Pd2RuSc3 in P4/mmm, neutral Pd vacancy, pure-element reservoirs, 24-atom supercell / MS0 (remark: doubtful: it includes the strain energy of another functional's geometry) / defect formation energy: 2.38 eV
Sn3Au8Ca3 in P-1, neutral O at an interstitial site, pure-element reservoirs, 28-atom supercell / HSE06 (remark: doubtful: it includes the strain energy of another functional's geometry) / defect formation energy: -1.84 eV